Task: estimate the DFT (r2SCAN) result for Y₂PO (No. 59).
Answer: principal EFG component Vzz at the P site -1.10 ×10²¹ V/m², (Vxx − Vyy)/Vzz at the P site 0.99, principal EFG component Vzz at the O site 1.28 ×10²¹ V/m², (Vxx − Vyy)/Vzz at the O site 0.16, size of the O NMR quadrupolar coupling CQ 0.790 MHz and position of the highest-frequency peak in the oxygen NQR spectrum 0.236 MHz

Q: What does DFT (r2SCAN) give for CaNi₃ZnC (No. 191)?
A: The interband imaginary permittivity ε″ at 3 eV is 9.3 and the interband imaginary permittivity ε″ at 5 eV is 6.3.

Task: estimate the DFT (r2SCAN) result for Sr₂PtZn₆ (No. 164).
Answer: dNN(Zn–Zn) 2.61 Å, closest Pt–Zn contact distance 2.67 Å and closest Sr–Zn contact distance 3.13 Å

Q: What does DFT (r2SCAN) give for Ti₉NbAl₂ (No. 123)?
A: The dNN(Ti–Ti) is 2.85 Å, the closest Ti–Al contact distance is 2.86 Å and the closest Ti–Nb contact distance is 2.87 Å.